Calculated properties

| Formula | Space group | System | Method | Remark | Result |
|---|---|---|---|---|---|
| YRh2Si2 | I4/mmm | (100) surface, 8.0 Å film | PBEsol | doubtful | DOS within ~0.2 eV of E_F 0.566 states/eV per atom |
| trigonal C3Ta2Zr (10-10) | P-3m1 | 8.3 Å thin film | PBEsol | - | DOS within ~0.2 eV of E_F 0.337 states/eV per atom |
| trigonal C2SiW | P3m1 | - | LDA | - | DOS within ~0.2 eV of E_F 0.269 states/eV per atom; average Fermi velocity 4.552 10⁵ m/s |
| NiAs-type vanadium phosphide (10-10) | P63/mmc | 5.3 Å thin film | PBE | - | DOS within ~0.2 eV of E_F 0.971 states/eV per atom |
| orthorhombic Ge2NiPd | Pmn21 | - | AM05 | - | DOS within ~0.2 eV of E_F 0.262 states/eV per atom |
| tetragonal NiRuSi2 (110) | P4/mmm | 8.2 Å thin film | PBEsol | - | DOS within ~0.2 eV of E_F 0.570 states/eV per atom |
| gamma titanium aluminide | - | - | PBE | - | DOS within ~0.2 eV of E_F 0.887 states/eV per atom; average Fermi velocity 3.758 10⁵ m/s |
| monoclinic FePTe3 | C2/m | sheet, 2 layers thick | PBEsol | doubtful: the average over energy may be far from the value at the Fermi level itself, and can even change the other way | DOS within ~0.2 eV of E_F 0.501 states/eV per atom |
| ZrTaC2 | R-3m | (10-10) surface, 5.6 Å film | LDA | - | DOS within ~0.2 eV of E_F 0.560 states/eV per atom |
| TiC | - | (001) film, about 13 Å thick | PBE | - | DOS within ~0.2 eV of E_F 0.143 states/eV per atom |
| orthorhombic HfMoSi (001) | Pnma | 12.2 Å thin film | PBEsol | - | DOS within ~0.2 eV of E_F 0.530 states/eV per atom |
| hexagonal Ga2La (11-20) | P6/mmm | 10.7 Å thin film | PBE | - | DOS within ~0.2 eV of E_F 0.869 states/eV per atom |
| Be | P63/mmc | (11-20) surface, 10.2 Å film | PBEsol | - | DOS within ~0.2 eV of E_F 0.082 states/eV per atom |
| CSi3 | P3m1 | - | LDA | - | DOS within ~0.2 eV of E_F 0.208 states/eV per atom; average Fermi velocity 4.838 10⁵ m/s |
| orthorhombic CoIrSi2 | Pmc21 | - | PBE | - | DOS within ~0.2 eV of E_F 0.337 states/eV per atom |
| orthorhombic AuCuIn (001) | Cmcm | 11.3 Å thin film | PBE | - | DOS within ~0.2 eV of E_F 0.366 states/eV per atom |